Simulation summary

We ran optB86b-vdW on a parallel bilayer of MoSi<sub>2</sub>N<sub>4</sub> sliding from AbBcBbA BcCaCcB to AbBcBbA CaAbAaC stacking (+2% in-plane biaxial strain, sites labeled bottom to top, uppercase for anions and lowercase for cations) (remark: the same calculation in r2SCAN+rVV10 missed its lab check) and found that its shear domain wall width (Frenkel-Kontorova model) is 6.69 nm.
We ran rev-vdW-DF2 on anti-aligned bilayer CdI<sub>2</sub> under interlayer sliding (initial stacking AbC AcB, final stacking AbC BaC) (stacking listed bottom to top, anions in uppercase) (remark: the same calculation in r2SCAN+rVV10 missed its lab check; sensitive to the choice of valence shells) and found that its shear domain wall width (Frenkel-Kontorova model) is 2.78 nm.
When anti-aligned bilayer CdCl<sub>2</sub> under interlayer sliding (initial stacking AbC AcB, final stacking AbC BaC) (stacking listed bottom to top, anions in uppercase) is calculated with r2SCAN+rVV10 (remark: this method missed its lab check), the shear domain wall width (Frenkel-Kontorova model) is 2.78 nm.
We ran optB86b-vdW on the AbbA BccB → AbbA CaaC sliding transition in GaSe-type Ga<sub>2</sub>SeTe bilayers with Te faces at the interface (Se-Ga-Ga-Te below, Te-Ga-Ga-Se above) (stacking listed bottom to top, anions in uppercase) (remark: the same calculation in r2SCAN+rVV10 missed its lab check; sensitive to the choice of valence shells) and found that its shear domain wall width (Frenkel-Kontorova model) is 3.92 nm.